| compound | symmetry | method | result |
|---|---|---|---|
| CaAg4Zn8 | I4/mmm | r²SCAN | average volume per atom 16.9 Å^3/atom |
| YCr2Fe2 | I4/mmm | r²SCAN | average volume per atom 16.1 Å^3/atom |
| ZrNiRuAl | F-43m | r²SCAN | DOS at the Fermi level 0.56 per eV per atom |
| ZnC2O4·2H2O | No. 15 | r2SCAN+rVV10 | formation energy relative to the convex hull 36 meV/atom; cohesive energy (E_coh) 4.59 eV atom⁻¹; density ρ 2.72 g/cm³ |
| Zr2Se | No. 194 | r²SCAN | bulk modulus 112 GPa |
| Pr2MgGe2 | P4/mbm | r²SCAN | volume-normalised absorption cross-section of a small spherical particle in water over 400–700 nm 11 μm²/μm³; volume-normalised absorption cross-section of a small spherical particle in water over 700–1350 nm 4.2 μm²/μm³ |
| Ta3SiC2 | No. 194 | r²SCAN | N_5d(EF) of Ta in states/(eV·Ta atom) 0.63; N_3p(EF) of Si in states/(eV·Si atom) 0.46; N_2p(EF) of C in states/(eV·C atom) 0.16 |
| Ag5BrCl5 | C2/m | r²SCAN | average volume per atom 22.8 Å^3/atom |
| CeAg2ZnF8 | P-1 | r²SCAN | Zn–F nearest-neighbor distance 1.96 Å; Ce–F nearest-neighbor distance 2.17 Å; Ag–F nearest-neighbor distance 2.39 Å |
| CrSnO4 | No. 12 | r2SCAN+U | O 2p electron count per atom (filled states) 4.9; oxygen 2p band centre (filled states only, valence band top at zero) -3.18 eV |
| Y6P3TeSe2 | No. 12 | r²SCAN | principal component of the electric field gradient at the tellurium site -1.61 ×10²¹ V/m²; Te quadrupolar asymmetry parameter ηQ 0.82; principal component of the electric field gradient at the selenium site 1.60 ×10²¹ V/m²; Se quadrupolar asymmetry parameter ηQ 0.52 |
| SrTiO3 | Imma | r²SCAN | Ti 3d electron count per atom (filled states) 2.0; titanium 3d band centre (filled states only, valence band top at zero) -3.35 eV; O 2p electron count per atom (filled states) 5.1; oxygen 2p band centre (filled states only, valence band top at zero) -2.26 eV |